DFT results

Calculations on the (10-12) surface of V2W4B2C5 (space group P-6m2) with r2SCAN meta-GGA yield a surface energy of 3.29 J/m2. Calculations on Pb₂Sc₅Zr₂N₆ (space group P6₃/mmc, #194) with r²SCAN+rVV10 yield an energy of formation of -1.79 eV/atom. With r2SCAN meta-GGA, we obtain for the B20 PtAl (210) surface a work function of 4.64 eV. Calculations on La₃₂O₃₁Se₈S₁₆F (space group Pmm2, #25) with HSE06 hybrid DFT yield a calculated band gap of 1.83 eV. With r2SCAN meta-GGA, we obtain for IrCuB (space group Fdd2) (slab: large) an adsorption energy of NH3 by r2SCAN of -1.32 eV. Calculations on BaAc₂Te₄ (space group I4̄2d, #122) with r²SCAN+rVV10 yield a density of 7.13 g/cm³, an energy above competing phases of -32 meV/atom and a cohesive energy of 4.83 eV/atom. Calculations on Ca₄SnSe₂S₃ (space group R3̄m, #166) with GLLB-SC yield a calculated band gap in GLLB-SC of 2.90 eV. Calculations on the Ga₂GeTe (110) surface (space group I4̄2d, #122) with r²SCAN+rVV10 yield an ionization energy of 4.81 eV. Calculations on Hg₃AlAsSF₄ (space group P3m1, #156) with r²SCAN+rVV10 yield a bulk modulus of 44 GPa. With HSE06 hybrid DFT, we obtain for La₃CuSiTe₇ (space group P6₃, #173) a calculated band gap of 1.64 eV. With r2SCAN meta-GGA, we obtain for MgZnSeS (space group P3m1) an energy of formation of -1.24 eV/atom. Calculations on AgTaMoS₄ (space group P2/m, #10) with r²SCAN+rVV10 yield a bulk modulus of 67 GPa. With r²SCAN+D4, we obtain for BiSe (space group R-3m) an energy of formation of -0.22 eV/atom. As measured, BiSe (P-3m1) has a formation enthalpy of -48.1 kJ/mol (298.15 K, direct synthesis calorimetry). Calculations on CdSnS2 (space group R-3m) with r²SCAN+rVV10 yield an energy of formation of -0.57 eV/atom. Calculations on Sc₄Hf₂C₅ (space group C2/m, #12) with r2SCAN meta-GGA yield an energy of formation of -0.75 eV/atom. Calculations on (CO₂)(PF₅)₂ (space group R3̄m, #166) with r²SCAN+rVV10 yield a density of 2.46 g/cm³, an energy above competing phases of 11 meV/atom and a cohesive energy of 4.49 eV/atom. Calculations on the (110) surface of HfV2Ga4 (space group I4/mmm) with r2SCAN meta-GGA yield a surface energy of 1.84 J/m2. Calculations on CaTaN₂ (space group R3̄m, #166) with r²SCAN+rVV10 yield a volume of 11.9 Å³/atom. Calculations on SrLaAlGeO₆ (space group P4/nmm, #129) with HSE06 hybrid DFT yield a calculated band gap of 5.16 eV. With r2SCAN meta-GGA, we obtain for Li₄WO₅ (space group C2/c, #15) a density of 4.75 g/cm³, an energy above competing phases of -48 meV/atom and a cohesive energy of 5.23 eV/atom. With r2SCAN meta-GGA, we obtain for MgRuS₂ (space group P3̄m1, #164) an electronic permittivity by r2SCAN of 12.06. With HSE06 hybrid DFT, we obtain for mercury(II) metavanadate (space group P1̄, #2) a calculated least direct gap of 3.83 eV. Calculations on the (001) surface of Hf3NiPt2 (space group Cmcm) (no spin) with r2SCAN meta-GGA yield a surface energy of 1.94 J/m2. Calculations on the ordered HgIn₀.₅GaAl₀.₅S₄ (100) surface (space group P2, #3) with r²SCAN+rVV10 (remark: about 0.7 eV less on a face of like energy) yield a semilocal electron affinity of 4.91 eV and a semilocal ionisation energy of 7.09 eV.